Calculated properties

Calculations on an O atom (bonded to 1 In, 1 Ga and 1 Zn; 3.01 Å from the defect) at an O vacancy holding one H (charge -1; as H on metal; the missing O was bonded to 1 In, 1 Ga and 1 Zn; nearest metals Zn at 1.9 Å, In at 2.2 Å, Ga at 2.4 Å, Ga at 3.0 Å and Ga at 3.4 Å) in a-InGaZnO (In:Ga:Zn = 2:1:1) with r2SCAN (remark: such values missed their lab check; a learned potential made the glass; metals trap two of the electrons, and in HSE06 such forms are almost never as stable as charge +1; includes a lasting rearrangement of the glass) yield a C_Q (e²qQ/h) of ¹⁷O of 4.01 MHz and a quadrupolar asymmetry parameter η_Q of 0.20.